DFT results

According to WC, the (110) surface plane of tetragonal TaNbC2 [P4/mmm] (8.9 Å film) (remark: doubtful: it includes the strain energy of another functional's geometry) has a surface energy γ of 1.76 J/m2. According to PET-OMat-S (machine-learned potential), the (100) surface of GaSb [I-4m2] (10.9 Å film) has a surface energy γ of 0.21 J/m2. At the DFT-PBEsol level, the (001) surface plane of cubic dititanium carbide (8.5 Å film) shows a surface energy γ of 2.15 J/m2. According to DFT-PBE, the (010) surface plane of orthorhombic ZrSn2 [Fddd] (4.8 Å film) has a surface energy γ of 1.12 J/m2. According to DFT (LDA), the (11-20) surface of InGaAlP3 [P3m1] (7.9 Å film) (remark: doubtful: it includes the strain energy of another functional's geometry) has a surface energy γ of 0.89 J/m2. At the DFT (r2SCAN) level, the (010) surface plane of monoclinic In2GaAlAs4 [Cm] (10.4 Å film) (remark: doubtful: it includes the strain energy of another functional's geometry) shows a surface energy γ of 0.65 J/m2. According to DFT-PBE, the (11-20) surface of MnTiAsSb [P3m1] (7.5 Å film) has a surface energy γ of 1.01 J/m2. At the DFT-PBE level, the (010) surface plane of orthorhombic HfSn3O8 [Cmmm] (6.9 Å film) shows a surface energy γ of 0.90 J/m2.